formula & system & functional & remark & broken backbonds per supercell \\
\hline
fluorinated monoclinic HfO$_{2}$(001) surface bearing 7.6 bridging F/nm², after 3.8 O/nm² were each substituted by 2 F & 1.05 nm^2 surface supercell & r2SCAN+rVV10 & the starting surface has a lower form & 0.0 \\